According to HSE06-D3(BJ)//r2SCAN+rVV10, the reaction O-H* + SnCl4 → O-SnCl3* + HCl (first ligand exchange) on (101) face of α-cristobalite (SiO2) bearing 4.9 single silanols (≡Si–OH) per square nanometre (1.63 nm² cell) (remark: r2SCAN+rVV10 missed its lab check on barriers) has an intrinsic activation energy (adsorbed state to transition state) of 0.85 eV, a transition-state energy relative to the separated reactants of 0.16 eV, a back-reaction barrier from the surface-bound products of 0.38 eV and an effective barrier with desorption included (largest climb from any state to a later one along the reaction path) of 0.86 eV.